monoclinic Fe4ZnN (C2/c, #15) | r2SCAN | mean atomic volume: 11 Å3/atom
monoclinic Cr2Mn4Al3C3 (C2/c, #15) | r2SCAN | mean atomic volume: 12 Å3/atom